HSE06 ΔSCF on r2SCAN+rVV10 geometries gives a C atom (in a molecule with no bond to the surface; bonded to 3 H and N; one of 4 alike) of intact adsorbed Zr(NEtMe)4 on β-Si3N4(0001) with 6.0 NH2 and 6.0 NH per nm² (coverage 0.67 per nm²) (remark: its lab check passed, but had no case like this) an E_B(C 1s) (adsorbate-free surface E_vac = 0, calibrated to one experimental line) of 289.69 eV. binary-encounter-Bethe (BEB) theory on G0W0 levels//ωB97X-D3(BJ) predicts that gaseous NiHCl (name: chlorohydridonickel) (remark: not checked against measurements) has a 12 eV total electron ionisation (EI) cross-section of 0.151 Å², a 15 eV total electron ionisation (EI) cross-section of 1.13 Å², a 20 eV total electron ionisation (EI) cross-section of 2.73 Å², a 30 eV total electron ionisation (EI) cross-section of 4.82 Å², a 50 eV total electron ionisation (EI) cross-section of 6.59 Å² and a 70 eV total electron ionisation (EI) cross-section of 7.05 Å². r2SCAN meta-GGA gives a S interstitial defect in Ru (ruthenium) in P63/mmc (ground-state configuration, S adjacent to 6 Ru) a QTAIM atomic charge q(S) of -0.49 e and a V_Bader(S) of 10.2 Å3. DD-PBE0 on HSE06 geometries predicts that a Sb-vacancy complex (Sb_Ge–V_Ge) in Ge (germanium) (measured cell parameters, net charge -2, electron spin 1/2, defect symmetry close to Cs) (remark: probably depends on the cell's size) has a total germanium spin population of 0.99 electrons and a total antimony spin population of 0.01 electrons. r2SCAN+rVV10 gives the reaction Cl* + H* → HCl(g) (recombinative desorption) at two bonded surface atoms (Ga-Cl and N-H) on otherwise uncovered (11-20) surface of GaN (1.14 nm² supercell) (remark: other bonds change too; the saddle covers only part of the step) a change in activation barrier due to zero-point energy of -0.12 eV. PW6B95-D3(BJ)//ωB97X-D3(BJ) predicts that the conversion of Rh(acac)(CO) to RhH(acac)F(CO) by vapor-phase oxidative addition of HF (acac: acetylacetonate) (remark: the same calculation in ωB97M-V missed its lab check on transition metals' reaction enthalpies; a species has a lower, rearranged form) has a ΔH_rxn at 298 K of -39.5 kJ mol⁻¹. r2SCAN+rVV10 gives the reaction SiH2Cl2(g) → SiH2Cl* + Cl* (dissociative adsorption; SiH2Cl goes to the N atom and Cl to the In atom) at two bonded surface atoms (bare In and bare N) on clean InN (10-10) facet (1.61 nm² supercell) a length of the newly formed Si-N bond in the product of 1.71 angstrom and a length of the newly formed Cl-In bond in the product of 2.51 angstrom. RPBE on rescaled rev-vdW-DF2 geometries predicts that O diffusing outward at the Si-terminated (112) surface of WSi2 (tetragonal) (least strongly bound atom of the O adlayer (4.8 nm⁻², 4 per cell), from its lowest-energy site within 2.15 Å below the surface to its lowest-energy adsorption site, other adatoms remaining on the surface) (remark: not checked against measurements; a lower route may have been missed; the saddle leads to a state with another adatom moved; not the effective barrier, as the route passes a lower minimum that would trap the atom) has a saddle-point energy relative to the initial site, ZPE not included of 0.28 eV. rev-vdW-DF2 predicts that RhF6(a) → RhF5(a) + F(a) on the Rh(111) surface with a preadsorbed zinc density of 15.9 atoms/nm² (supercell area of 1.01 nm²) (remark: this method missed its lab check on clean surfaces' barriers; further bonds break past the saddle) has a transition-state energy referenced to the vapour-phase reactant of -4.98 eV. r2SCAN+rVV10//rev-vdW-DF2 gives C2H4_ad → 2 CH2_ad on Al/Ru-terminated RuAl(110) (remark: not checked against measurements; the slab's lower magnetic state isn't used) a surface reaction energy ΔE, each adsorbate in its own cell of 0.16 eV. TASK gives Ge_Ga near the Al2O3/cation-terminated In0.5Ga0.5As(001) interface (3.6 Å into In0.5Ga0.5As from interface 1 (cation-terminated top (001) face of In0.5Ga0.5As, in contact with Al2O3)) (remark: one site in one model; shallow levels aren't counted) a sole stable charge state within the In0.5Ga0.5As band gap of 1 e. r2SCAN ΔSCF on r2SCAN+rVV10 geometries predicts that an O atom (in C6O5W; bonded to C; 5.1 Å above the adsorbate-free surface's top heavy atom) of reacted W(CO)6 (split into C6O5W (on Al and N) and O (on Al)) on clean AlN(10-10) (surface coverage 1.08 nm⁻²) (remark: its lab check passed, but had no case like this; other products may be lower; less sure, as electrons probably drifted into a level that the hole pulls down) has an E_B(O 1s) (adsorbate-free surface E_vac = 0, calibrated to one experimental line) of 538.73 eV. r2SCAN on HSE06 geometries gives a Ge-vacancy complex (Ge_C–V_C) in C (carbon) in Fd-3m (charge -1, spin 1/2, about C2h symmetry, nucleus: C with 3 C at 1.51 to 1.54 Å and 1 Ge at 2.00 Å, 2.74 Å from the atom with the most spin, mean of 2 alike) a spin density integrated over the atom's Voronoi cell of -0.011 electrons. PBE0-D3(BJ)/SMD//B3LYP-D4 gives the cleavage of the Sc–N bond by HF in water for the Sc(OH)F(H2O)-NHSc(OH)2(H2O) cluster model of ScN (3 additional explicit water molecules, 1 M etchant, pathway in which the metal first binds the incoming group) (remark: this method missed its lab check; the change with temperature is unreliable; the metal has fewer neighbors than in many solids, so may react far more easily than its film; the metal may hold too few waters; ωB97M-V's barriers on metals are below measured ones; forms with a further bridge, which can be much lower, were left out) a log10(k_Eyring/s⁻¹) per bond at 80 °C with 1 mol/L etchant of 6.3. ωB97M-V//ωB97X-D3(BJ) predicts that the gas-phase abstraction Cu(iPr-amd) + H → Cu(CH3CH(CH3)NC(CH2)NCH(CH3)CH3) + H2 (iPr-amd: N,N'-diisopropylacetamidinate) (remark: this method missed its lab check on transition metals' reaction enthalpies) has a reaction free energy ΔG at 400 °C and 1 bar of -39.3 kJ mol⁻¹. r2SCAN+rVV10 predicts that the band of the antisymmetric C-H stretch of CH3 bonded to Mo (one mode per cell) at the reacting site after the step O-MoCl4* + AlMe3 → O-MoMeCl3* + AlMe2Cl (earlier: MoCl5 binds at O-H and loses Cl as HCl) on Q³ α-cristobalite SiO2(101) surface (4.9 SiOH nm⁻²) (1.6 nm² surface cell) (remark: the product may have lower forms) has an average length of the stretching bonds of 1.089 angstrom and a bond-parallel Cartesian force constant k_∥ between the two bonded atoms of 31.4 eV/Å². rev-vdW-DF2 predicts that SiHCl3 adsorbate on RhSi(011) in the MnP structure type (axis setting b < a < c), Si-terminated and precovered with 7.6 Cl atoms per nm² (supercell area of 1.58 nm²) has a max. Cl-Si bond length (adsorbate) of 2.05 angstrom and a d_Si–H of the adsorbed species of 1.48 angstrom. DD-r2SCAN predicts that the Zr–Zr complex (Zr_Al–Zr_Al) in α-alumina in R-3c (ground-state configuration in each charge state) (remark: not checked against measurements) has a relaxation volume for q = -1, E_F at the VBM of 26.5 Å3 and a relaxation volume (charge state -1, electron reservoir at the CBM) of 18.5 Å3. r2SCAN+rVV10 gives cation-codoped polar orthorhombic ZrO2 containing Zn (3.12% of cation sites) and W (3.12% of cation sites) (zero external stress, one special quasi-random Zr30ZnWO64 cell, domain-wall-free switching with interchange of the spacer and polar layers) (remark: this method missed its lab check; another path to the same state is lower; real films switch at far lower fields) a theoretical intrinsic coercivity from the steepest slope of the polarization-reversal path, forward of 12.2 MV/cm and an E_c (intrinsic, max. path slope, backward) of 11.7 MV/cm. PBEsol on r2SCAN+rVV10 geometries predicts that the Mo(110)/w-Al0.67Sc0.33N(0001)/Mo(110) capacitor in short circuit (8 cation planes thick, ordered alloy with zigzag chains of the rarer cation, bcc Mo strained to fit the film, abrupt single-domain model, with 1/3 N added for each outermost cation at its top interface) (remark: not checked against measurements; an electrode reconstructed) has a difference in average electron barrier height of the two interfaces (polarization up minus down) of 0.02 eV and a net energy change on reversing the polarization from down to up of -0.51 J m⁻². HSE06 hybrid DFT gives Fe incorporated on the Si sublattice in zinc-blende Si0.5Ge0.5 (an ordered alloy, charge -1, spin 5/2, about Td symmetry, nucleus: Si with 4 Ge at 2.39 to 2.40 Å, 3.93 Å from the atom with the most spin, mean of 12 alike) (remark: the ground state is unsure) a spin density integrated over the atom's Voronoi cell of 0.028 electrons, a s-orbital spin population in the atom's PAW sphere of 0.002 electrons, an integrated p spin density inside the atomic PAW sphere of 0.008 electrons and a d-orbital spin population in the atom's PAW sphere of 0.002 electrons. r2SCAN meta-GGA gives an additional N atom in a-W4N (in a single cell, highest saddle point of the easiest unbounded migration path, W neighbours at 1.97, 1.98, 2.11, 2.12 Å, ZPE-uncorrected) (remark: not checked against measurements; exchange with the host's own atoms wasn't searched, and may be easier; for H in metallic glasses such barriers are mostly above the measured ones; a learned potential made the glass) an activation energy for permeation per atom relative to N2 gas of 0.71 eV and an activation energy for diffusion of 2.28 eV. DD-RSH-CAM gives Pt incorporated on the Sn sublattice in ordered inverse spinel zinc orthostannate in P4122 (remark: the carriers may be the host's own; a charge may not be stable) an upper limit of the stable charge-state range of 2 e. ωB97M-V//ωB97X-D3(BJ) predicts that the metathesis reaction Co(CH2CHCH2)(CO)3 + BCl3 → CoCl(CO)3 + BCl2CH2CHCH2 in the gas phase (remark: not checked against measurements; part of the path wasn't followed, so the barrier may be higher) has an enthalpy change at 298 K from the separated reactants to the singlet activated complex of step 1 of 2 of 63.6 kJ mol⁻¹. ωB97M-V/C-PCM//B3LYP-D4 predicts that the breaking of the Si-Ge bond in a cluster model of SiGe, Si(GeH3)2(OH)-GeH3, by HF with H3O⁺ participation in the aqueous phase (microsolvated by 3 additional H2O, c(preassociated etchant) = 1 mol/L, associative path) (remark: this method missed its lab check) has a Gibbs free energy of association of the separated reactants into the reactant complex at 25 °C of 31.9 kJ mol⁻¹, a ΔG at 25 °C from the separated reactants to the first transition state (Si–F bond formation with hydrogen transfer) of 52.4 kJ mol⁻¹, a ΔG for forming the first intermediate, an adduct, from the separate reactants at 25 °C of 56.9 kJ mol⁻¹, a Gibbs free energy of TS2 (Si–Ge bond cleavage with H transfer) relative to the separated reactants at 25 °C of 127.7 kJ mol⁻¹, a relative free energy of the bond-cleaved second intermediate bearing a new group on its center (25 °C, sum of isolated reactants set to zero) of 105.4 kJ mol⁻¹ and a Gibbs energy ΔG of the post-reactive complex relative to the reactants at infinite separation (25 °C) of -61.3 kJ mol⁻¹. HSE06 hybrid DFT gives the Ge–vacancy complex (Ge_Zr–V_O) in monoclinic zirconia in P21/c (charge +1, spin 1/2, on the O site with 3 Zr at a mean 2.09 Å, about C1 symmetry, nucleus: O with 1 Ge at 1.87 Å and 3 Zr at 2.19 to 2.34 Å, 1.87 Å from the atom with the most spin) (remark: this charge is never the stable one) a principal component of A(¹⁷O) with the smallest absolute value of -7.63 MHz, a principal component of A(¹⁷O) with the second-largest magnitude of -7.72 MHz, a principal component of A(¹⁷O) with the largest absolute value of -20.3 MHz and a core-polarization contribution to the ¹⁷O isotropic hyperfine coupling constant of 2.91 MHz. HSE06 hybrid DFT gives a single N2 molecule in an interstitial position in amorphous 1:2 Ga-Zn oxide (relative to N2 gas with E_F at the conduction band minimum, for a void-adjacent site whose q = 0 configuration is N2 bound end-on to Zn at 2.42 Å, distal N not metal-bound) (remark: a learned potential made the glass; not checked against measurements; without dispersion; one site in one model) a charged-state formation energy (q = 0) of 0.99 eV. HSE06 hybrid DFT predicts that interstitial oxygen in amorphous indium gallium oxide (In:Ga = 3:1) (mean of the values at the individual sites) (remark: a learned potential made the glass; not checked against measurements; it may sooner change its charge at some sites; a lower hop is often missed) has a lowest single-hop barrier (charge -2, the spare oxide ion moves on) of 0.91 eV. r2SCAN ΔSCF on HSE06 geometries gives an O atom (bonded to 3 Al at 1.73 to 1.82 Å; 4.3 Å from the defect's centre; 3.0 Å into the amorphous Al2O3 from the interface) at an O vacancy (charge +1; spin moment 1 μB; 0.5 Å into the amorphous Al2O3 from the interface) in a stack of amorphous ZrO2 on amorphous Al2O3 (remark: atoms' shifts narrowly missed their lab check; one small model of the interface; the mean of any spin-split line) an O 1s core-level shift relative to the same atom in the defect-free structure of 0.00 eV. r2SCAN meta-GGA gives the substitutional-interstitial V-C pair (V on the Cu site) in Cu (copper) in Fm-3m (supercell size: 108 sites) (remark: not checked against measurements; only an order of magnitude, with no vibrational entropy) a log10 of the equilibrium association constant K = [XY]/([X][Y]) in dilute solution at 100 °C (pair and free-solute concentrations per host atom) of 14.2 and a log10 of the equilibrium association constant K = [XY]/([X][Y]) in dilute solution at 400 °C (pair and free-solute concentrations per host atom) of 8.2. GGA-PBEsol gives Ti at the Σ9 (221)[1-10] symmetric tilt grain boundary in bcc W (number of solute atoms per unit GB area = 1.11 nm⁻²) (remark: the same calculation in r2SCAN missed its lab check) a most negative segregation energy among the sites, from the most stable site in bulk W (negative = attractive) of -0.09 eV. DD-PBE0 on HSE06 geometries gives Mn on Ga's site in zinc-blende GaP in F-43m (charge 0, spin 2, about C3v symmetry) a total gallium spin population of 0.13 electrons, a total manganese spin population of 4.22 electrons and a total phosphorus spin population of -0.35 electrons.